Simulation summary

With LAK, we obtain for ordered Ta$_{0.125}$Nb$_{0.875}$P [P2/m, monoclinic] (remark: doubtful: it includes the strain energy of another functional's geometry) a ΔH$_{f}$ of -0.61 eV atom⁻¹.
With DFT-LDA, we obtain for Sr$_{3}$Pb$_{3}$Nb$_{4}$S$_{16}$ [C2/m, monoclinic] (remark: doubtful: it includes the strain energy of another functional's geometry) a ΔH$_{f}$ of -1.08 eV atom⁻¹.
Calculations on CoRu3Ni2Si3 [I-4m2] with DFT (PBEsol) yield a ΔH$_{f}$ of 0.01 eV atom⁻¹.
Calculations on Hf$_{3}$Si$_{4}$C$_{3}$Ge$_{4}$ [R3m, rhombohedral] with rVV10 yield a ΔH$_{f}$ of 0.22 eV atom⁻¹.
Calculations on Mg5Cd2O7 [C2/m] with DFT (PBEsol) yield a ΔH$_{f}$ of -2.21 eV atom⁻¹.
Calculations on Pb$_{2}$HgSTe$_{2}$ [P3m1, trigonal] with DFT (PBE) yield a ΔH$_{f}$ of -0.23 eV atom⁻¹.
Calculations on InAlTe2 [R-3m] with DFT (PBE) yield a ΔH$_{f}$ of -0.30 eV atom⁻¹.
With DFT (PBE), we obtain for WReTe$_{4}$ [P$\bar{6}$m2, hexagonal] (remark: doubtful: it includes the strain energy of another functional's geometry) a ΔH$_{f}$ of 0.17 eV atom⁻¹.